Computed values

r2SCAN predicts that Li3Nd2(BO3)3 [P21/c] (remark: 4f levels left out) has a hydrostatic pressure coefficient of the energy gap of 24.2 meV/GPa, a theoretical slope of E<sub>g</sub> versus the natural logarithm of volume of -2.61 eV, a theoretical direct band gap deformation potential ∂E<sub>g</sub>,dir/∂ln V of -2.87 eV and a hydrostatic bulk modulus of 107 GPa.

r2SCAN gives V<sub>2</sub>Ir<sub>3</sub>Zn [P4/mmm] an elastic constant C<sub>11</sub> of 485 GPa, an elastic constant C<sub>12</sub> of 109 GPa, an elastic constant C<sub>13</sub> of 192 GPa, an elastic constant C<sub>33</sub> of 342 GPa, an elastic constant C<sub>44</sub> of 140 GPa and an elastic constant C<sub>66</sub> of 94.3 GPa.